First-principles data

HSE06@PBE gives InYAl2N4 (space group Cm) a calculated band gap of 2.64 eV.
MACE-MPA-0 (machine-learned potential) gives Zn2InGa3O8 (space group R-3m) a formation energy of -1.85 eV/atom.
MACE-MPA-0 (machine-learned potential) predicts that Ni (-0.8% uniaxial strain along [001]) has an energy relative to the unstrained cell of 0.337 meV/atom and a uniaxial stress, positive in tension of -1.213 GPa.
EAM (force field) predicts that Fe4PtNi3 (space group I4/mmm) has a lowest optical phonon at the zone centre (negative if imaginary) of 75.93 cm⁻¹.